Calculated properties

## α-cristobalite SiO2 (101) with silanol number α_OH = 4.9 nm⁻² (single silanols), C atom (in C6H15HfN2; bonded to 3 H and C; 4.1 Å above the adsorbate-free surface's top heavy atom) of the adsorbed product of the step O-Hf(NEtMe)3* → O-Hf(NEtMe)(NMeCHMe)* + HNEtMe (earlier: Hf(NEtMe)4 binds at O-H and loses NEtMe as HNEtMe), adsorption density 0.61 nm⁻²
PBEsol ΔSCF on r2SCAN+rVV10 geometries results
remark: not checked against measurements; the product may have lower forms
C 1s CLS (ref.: C bonded to 3 H and 1 C in gaseous Hf(NMeEt)4): -0.15 eV

## uncovered (111) face of rhodium, reacted PH3 (split into HP (on Rh) and 2 × H (on Rh)), adsorption density 1.01 nm⁻²
r2SCAN on r2SCAN+rVV10 geometries results
remark: other products may be lower
surface work function in the presence of the adsorbate: 4.86 eV